First-principles data

Crystal	Case	Theory	Remark	Result
I(ads) as an atomic adsorbate on Al-terminated Ni2Al3(10-11)	-	r2SCAN+rVV10//rev-vdW-DF2	the same calculation in rev-vdW-DF2 missed its lab check	adsorption energy E_ads (negative = bound) -3.45 eV; formation energy referenced to gas-phase HI and H2 -2.36 eV
CH3OH on CO-precovered Ir(111) (7.8 CO/nm²)	slab area 1.03 × 10⁻¹⁴ cm² per cell	rev-vdW-DF2	this method missed its lab check on clean surfaces; the layer rearranges into a higher form than its reference, and a lower one may exist	adsorption energy E_ads (negative = bound) -0.41 eV; adsorption energy penalty vs. the clean surface (positive = weaker binding) 0.30 eV
Mo(C6H6)2 adsorbed on Si-terminated tetragonal MoSi2(112) precovered with 1.2 C6H6 per nm²	slab area 1.65 × 10⁻¹⁴ cm² per cell	rev-vdW-DF2	this method missed its lab check on clean surfaces; an adsorbed state may be short-lived	adsorption energy E_ads (negative = bound) -1.02 eV; adsorption energy penalty vs. the clean surface (positive = weaker binding) 0.03 eV
HCl adsorbed on Ru/Si-terminated CsCl-type RuSi(110) precovered with 7.2 Cl per nm²	0.97 nm² cell	optB88-vdW//rev-vdW-DF2	the same calculation in rev-vdW-DF2 missed its lab check on clean surfaces; an adsorbed state may be short-lived	adsorption energy E_ads (negative = bound) -0.39 eV
Al(CH3)2Cl adsorbed on the (110) face of RhAl terminated by both aluminum and rhodium and already bearing 15.8 rhodium adatoms per square nanometer	slab area 1.01 × 10⁻¹⁴ cm² per cell	optB88-vdW//rev-vdW-DF2	the same calculation in rev-vdW-DF2 missed its lab check on clean surfaces; an adsorbed state may be short-lived; it may split as it lands	adsorption energy E_ads (negative = bound) -2.37 eV; adsorption energy penalty vs. the clean surface (positive = weaker binding) -0.80 eV
H2 adsorbed on Ru(0001) precovered with 1.9 hfac per nm²	1.59 nm² cell, hfac: hexafluoroacetylacetonate	rev-vdW-DF2	this method missed its lab check on clean surfaces	adsorption energy E_ads (negative = bound) -0.58 eV
HBr/anatase TiO2(001) adsorption system with a bare substrate	intact molecule, surface coverage 0.78 nm^-2	ωB97M-V//r2SCAN+rVV10	not checked against measurements; the real surface's reconstruction is left out; the surface is metastable, as it has a lower form; at best metastable, as a reacted form is lower in r2SCAN+rVV10; a bond of the surface opens	adsorption energy (negative if bound) -0.52 eV
CH4 adsorbed on hydroxylated MgO(111), with 13.1 bridging OH per nm²	coverage 1.09 per nm², intact	ωB97M-V//r2SCAN+rVV10	not checked against measurements	adsorption energy (negative if bound) -0.14 eV
Al(CH3)3 adsorbed on Al/Ir-terminated IrAl(110) precovered with 2.9 CH2CHCH2 per nm²	1.02 nm² cell	r2SCAN+rVV10//rev-vdW-DF2	the same calculation in rev-vdW-DF2 missed its lab check on clean surfaces; a bond is so stretched that an adsorbate may be little more than its pieces; an adsorbed state may be short-lived; it may split as it lands	adsorption energy E_ads (negative = bound) -1.84 eV; adsorption energy penalty vs. the clean surface (positive = weaker binding) 0.23 eV
Si2H6 adsorbed on silicon-terminated PtSi(011) (lattice axes b < a < c) with a precoverage of 6.3 Cl per nm²	slab area 1.58 × 10⁻¹⁴ cm² per cell	rev-vdW-DF2	this method missed its lab check on clean surfaces	adsorption energy E_ads (negative = bound) -0.27 eV; adsorption energy penalty vs. the clean surface (positive = weaker binding) 0.08 eV
C2H6(ads) on bare β-phase Si3N4(0001)	intact molecule, surface coverage 0.67 nm^-2	RPBE-D3//r2SCAN+rVV10	not checked against measurements; the surface is metastable, as it has a lower form; at best metastable, as a reacted form is lower in r2SCAN+rVV10	adsorption energy (negative if bound) -0.42 eV
RhCl3 on B-precovered Rh(111) (23.8 B/nm²)	slab area 1.01 × 10⁻¹⁴ cm² per cell	RPBE//rev-vdW-DF2	the same calculation in rev-vdW-DF2 missed its lab check on clean surfaces; the surface itself rearranges; the layer rearranges into a lower form than its reference; an adsorbed state may be short-lived; it may split as it lands; the layer has a lower arrangement that the search missed	adsorption energy E_ads (negative = bound) -4.25 eV